First-principles data

[DFT (r2SCAN)] diffusion of the pair of substitutional S and a vacancy on Ni sites along the coincidence interface of NiAl(110) with Ta-terminated WC-type TaN(0001), commensurate 13:20 interface supercell, rotated 16.1°, TaN strained 1.5%/-0.6% (remark: this method missed its lab check; an idealized interface): energy change on moving the defect from bulk NiAl to the boundary (negative if energetically favourable) = -2.61 eV
[hybrid DFT (HSE06)] a Si vacancy near the interface of SiO2 on 4H-SiC(1-100), 1.0 Å into the 4H-SiC from interface 1, at a site bonded to 3 C + 1 O (remark: one site in one model; shallow levels aren't counted; the defect moves or rebonds away from this site; includes a wider rearrangement of the stack): equilibrium defect charge at E_F − E_V = 0, referenced to the 4H-SiC valence band = 3 e, thermodynamically stable charge state with the Fermi level at the 4H-SiC CBM = -1 e
[PBEsol on r2SCAN+rVV10 geometries] a free-standing (001) film of 6 cation layers cut from monoclinic (P21/c) Hf0.5Zr0.5O2, Hf and Zr in alternate planes, 2×1 cell, bare, doped with 1 Ti for Hf per 53 Å² cell, dopants in the second cation layer at the face with the lower vacuum level before doping (remark: the same calculation in r2SCAN+rVV10 missed its lab check): Ti seg. energy vs. mid-film position (favorable when negative) = -0.089 eV per Ti
[r2SCAN molecular dynamics] rearranged form of amorphous InGaZnO4 with OH, then modified (added HF: 5.2 per nm²), recoil ejection of ZnF from the surface, kick along the outward normal to the group ZnF as a whole with ligands that it shared with its neighbours, which has 3 Zn-O, 1 Zn-F and 1 F-Zn bonds to the surface and whose Zn lies 3.80 Å below the highest atom, 1.16 nm² cell at 0 K, one trajectory after a recoil of 10.98 eV, the departing fragment being the kicked atoms with any ligands that hung on them, less any that have broken away (remark: may be off, as the trajectory didn't conserve energy well; a learned potential made the glass): rise of the departing fragment at 101.79 fs = 3.52 Å, rise of the departing fragment at 124.11 fs = 4.01 Å, rise of the departing fragment at 148.11 fs = 4.51 Å, rise of the departing fragment at 179.61 fs = 5.02 Å, rise of the departing fragment at 212.39 fs = 5.51 Å, rise of the departing fragment at 263.39 fs = 6.01 Å
[hybrid DFT (HSE06)] rutile (TiO2), Au substitutional on Ti (Au_Ti), net spin moment: 1 μB for charge -2, 0 μB for charge -3, metastable defect configuration for charge -2 (remark: depends on the cell's size; a lower state was found): (3−/2−) CTL above the VBM = 2.52 eV, (3−/2−) CTL below the CBM = 0.90 eV
[hybrid DFT (HSE06)] nitrogen on the oxygen site with added hydrogen near the interface of a-Al2O3 on a-InGaZn4O7, distance from interface 1 into the amorphous InGaZn4O7: 2.2 Å (remark: one site in one model; includes a wider rearrangement of the stack; the passivant doesn't stay bonded at the defect; its depth differs with its charge; not checked against measurements): H binding energy at fixed charge state q = +5 (free-atom reference, positive = bound) = 3.80 eV, H binding energy at fixed charge state q = +2 (free-atom reference, positive = bound) = 3.19 eV, dissociation energy for release of a free H atom, E_F at midgap of a-InGaZn4O7 = 3.72 eV
[DFT (PBEsol)] CaF2 [Fm-3m], interstitial Mg, in the lowest form on its migration path (remark: a rival form or path lies close; not checked against measurements): diagonal component of the isotropic elastic dipole tensor, P_11 = P_22 = P_33 (charge state +2, E_F at VBM, positive for lattice expansion) = 8.9 eV
[ωB97X-D3(BJ)] transition state of the gas-phase addition Nb((CH3)3CN)(N(CH3)2)3 + BH3 → NbH(BH2NC(CH3)3)(N(CH3)2)3, step 2 of 2 on the singlet surface: B-H bond length (bond that breaks during the reaction) = 2.02 Å, MBO of the B–H bond that breaks in the reaction = 0.15, r(Nb–H) for the bond made in the reaction = 1.77 Å, Nb-H MBO (bond formed on reaction) = 0.82, r(B–N) for the bond made in the reaction = 1.41 Å, B-N MBO (bond formed on reaction) = 1.24
[hybrid DFT (HSE06)] H interstitial in the interfacial region of Al2O3 on In-terminated (001) InP, 1.7 Å into the InP from interface 2, the lower cation-terminated (001) face of InP against Al2O3, bonded to 1 P at charge +1, bonded to 1 P at charge -1 (remark: one site in one model; shallow levels aren't counted): stable charge state across the InP band gap = 1 e
[harmonic transition-state theory on RPBE//rev-vdW-DF2] reaction Ir(C2H4)2(acac)* → Ir(C2H4)(acac)* + C2H4* on Ir(211) precovered with 2.2 Si per nm², 1.82 nm² cell, acac: acetylacetonate (remark: an adsorbed state may be short-lived; only an estimate, as no saddle converged; may be too fast, as any rise to the separated fragments isn't counted): log10 k_fwd (s⁻¹) at 200 °C = 6.1, log10 k_fwd (s⁻¹) at 300 °C = 7.2, log10 k_fwd (s⁻¹) at 400 °C = 8.0
[r2SCAN ΔSCF on r2SCAN+rVV10 geometries] β-Si3N4(0001) with 6.0 NH2 and 6.0 NH per nm², W atom (in Cl3H3N2W; bonded to N and 3 Cl, and to N of the surface) of the adsorbed product of the step N-WCl4* + N2H4 → N-WCl3(NHNH2)* + HCl (earlier: WCl5 binds at N-H and loses Cl as HCl), coverage 0.67 per nm² (remark: not checked against measurements; the product may have lower forms; about the mean of a spin-split line; less sure for a transition metal in a compound): W 4f7/2 CLS relative to W coordinated to 6 F in an isolated WF6 molecule = -8.79 eV, initial-state contribution to the W 4f7/2 core-level shift relative to W bonded to 6 F in gas-phase WF6 = -6.53 eV, final-state term of ΔBE(W 4f7/2) vs. gas-phase WF6 (reference W bonded to 6 F) = -2.26 eV
[HISS] cubic Y2O3 [Ia-3], Si substitutional on Y (Si_Y), Y site with O coordination number 6 and average bond distance 2.28 Å, supercell moment 0 μB for charge +1, 1 μB for charge 0 (remark: one charge is never the lowest (negative U); the host also self-traps holes; such values missed their lab check): vertical PL energy, valence band hole captured by the defect at q = 0 = 4.39 eV
[LAK on r2SCAN geometries] amorphous In-Ga oxide (In:Ga = 3:1), O atom (bonded to 3 In; 3.05 Å from the defect) at an O vacancy (charge +2; the missing O was bonded to 3 In and 1 Ga; nearest metals In at 2.2 Å, Ga at 2.2 Å, In at 2.3 Å, In at 2.5 Å and In at 3.3 Å) (remark: such values missed their lab check; a learned potential made the glass; the structure isn't a minimum in HSE06): C_Q(¹⁷O) = 3.60 MHz
[HSE06 on r2SCAN geometries] GaAs [F-43m], C substituting for As at the Ga-core vacancy-type Frank partial dislocation, b = 1/3⟨111⟩, ξ = ⟨110⟩, SF plane (111), best core geometry from the search, supercell length 16.0 Å per defect along the line (remark: the same calculation in r2SCAN missed its lab check in Si; includes the potential of a charged line, which depends on the cell): binding energy to the dislocation (positive = attractive) at a Fermi level 0.1 eV above the VBM = 1.12 eV, binding energy to the dislocation (positive = attractive) at a Fermi level 1.22 eV above the VBM = 0.39 eV
[PBEsol on r2SCAN geometries] RuSi [Pm-3m], Al migration by the vacancy mechanism, on Si's site, paired with a vacancy of Si, rich limits set by the pure elements or spontaneous vacancies, ignoring other compounds (remark: the same calculation in r2SCAN missed its lab check; diffusion in real samples may be far faster): activation energy of diffusion with equilibrium vacancies, Ru-rich = 2.64 eV, activation energy of diffusion with equilibrium vacancies, Si-rich = 3.56 eV
[transition-state theory on r2SCAN+rVV10] α-quartz SiO2(10-10) with 7.6 vicinal silanols per nm², etch step (*O)2SiF2 + HF(g) → (*O)SiF3 + *OH (HF breaking the Si-O back bond; once the site has reacted with 1 HF), 1.31 nm² supercell (remark: this method missed its lab check on barriers): log10(r/s⁻¹) for barrier crossing per vacant site from the gas at 1 Torr and 250 °C = -4.9, log10(r/s⁻¹) for barrier crossing per vacant site from the gas at 1 Torr and 600 °C = -1.9, base-10 logarithm of the first-order rate constant in s⁻¹ for reaction of the adsorbed reactant at 25 °C = -12.1, base-10 logarithm of the first-order rate constant in s⁻¹ for reaction of the adsorbed reactant at 250 °C = -1.6, base-10 logarithm of the first-order rate constant in s⁻¹ for reaction of the adsorbed reactant at 600 °C = 4.0
[DFT (r2SCAN)] ZrC [Fm-3m], vacancy-assisted Fe migration, substitutional on the C site, paired with a C vacancy, chemical potentials limited by the elemental phases or spontaneous vacancy formation, competing compounds neglected (remark: this method missed its lab check; diffusion in real samples may be far faster): activation energy of diffusion with equilibrium vacancies, Zr-rich = 2.21 eV, activation energy of diffusion with equilibrium vacancies, C-rich = 3.35 eV
[DFT (r2SCAN)] non-crystalline In–Ga–Zn oxide with [In]:[Ga]:[Zn] = 2:3:1, O atom (bonded to 2 Ga and 1 Zn; 3.96 Å from the defect) at an O vacancy holding one H (charge +1; as H on metal; the missing O was bonded to 1 In and 2 Ga; nearest metals Ga at 1.6 Å, In at 2.5 Å, Ga at 2.8 Å, Ga at 2.8 Å and In at 3.2 Å) (remark: such values missed their lab check; a learned potential made the glass; includes a lasting rearrangement of the glass): C_Q(¹⁷O) = 6.06 MHz, asymmetry parameter of the nuclear quadrupole interaction = 0.87
[DFT (r2SCAN)] IrO2 [P42/mnm], Ca substitutional on Ir (Ca_Ir) (remark: not checked against measurements): solution energy of Ca relative to bulk Ca and bulk Ir = -3.15 eV
[ωB97X-D3(BJ)] transition state of the gas-phase ligand exchange NbH3Cp2 + Zn(C2H5)2 → NbH2(C2H5)Cp2 + ZnH(C2H5), singlet pathway: Zn-H distance (forming bond) = 1.82 Å, Mayer bond order of the incipient Zn···H bond = 0.29
[transition-state theory on RPBE//r2SCAN+rVV10] H/Ge(111) at a coverage of one H on every top-layer Ge atom, etch step (*Ge)GeBr3 + H2O(g) → *GeH + GeBr3(OH)(g) (H2O breaking the last Ge-Ge back bond), 1.25 nm² supercell (remark: r2SCAN+rVV10 missed its lab check on barriers; a barrierless path may exist; a lower path may exist): log10(r/s⁻¹) for barrier crossing per vacant site from the gas at 1 Torr and 25 °C = -29.1, log10(r/s⁻¹) for barrier crossing per vacant site from the gas at 1 Torr and 250 °C = -15.6, log10(r/s⁻¹) for barrier crossing per vacant site from the gas at 1 Torr and 600 °C = -8.3
[RPBE ΔSCF on r2SCAN+rVV10 geometries] clean TiN(100), W atom (in F5W; bonded to 5 F, and to N of the surface) of the adsorbed product of the step WF6 → WF5* + F*, areal coverage of 0.86 per square nanometer (remark: its lab check passed, but had no case like this; the program warned about the relaxation's electronic state; its calibration, in a metal, may not carry over; the product may have lower forms; about the mean of a spin-split line; less sure for a transition metal in a compound): W 4f7/2 binding energy (referenced to the Fermi level, calibrated to one measured line) = 32.87 eV
[DFT (PBEsol)] Pca21-phase HfO2 with magnesium on 3.12% of its cation sites, 1.56% of its O sites vacant to compensate and a further 1.56% vacant without compensation, stress-free, Hf31MgO62 SQS supercell, one configuration (remark: not checked against measurements): average clamped static dielectric constant = 22.2, mean optical dielectric constant = 5.24, ε_aa(0) at fixed strain, a being the long axis = 19.6, ε_22(0), electronic plus ionic, at fixed strain = 24.1, ε_33^S (static, polar axis c) = 22.9
[hybrid DFT (HSE06)] amorphous oxide of In and Ga in the atomic ratio 1:5, O vacancy (charge +1; the missing O was bonded to 1 In and 2 Ga; nearest metals Ga at 1.9 Å, In at 2.2 Å, Ga at 2.4 Å, Ga at 3.4 Å and Ga at 3.7 Å) (remark: not checked against measurements; a learned potential made the glass): excess energy over the mean of the next higher and next lower charge states (positive means never the ground state) = 0.81 eV